First-principles data

Calculations on a primary knock-on silicon atom in Si in Fd-3m, no. 227 (144-atom simulation box at 0 K, one trajectory at recoil energy 20.6 eV, 4 bonded Si neighbours, knock-on along [0.72 1 0.27] at 24° to the direction towards one of them, Si atom 2.1 Å forward along the recoil axis and 1.0 Å off it) with r²SCAN molecular dynamics yield a distance of the struck atom from its site (at 37.39 fs) of 2.44 Å, a distance of the struck atom from its site (at 54.74 fs) of 2.82 Å and a distance of the struck atom from its site (at 85.55 fs) of 2.80 Å.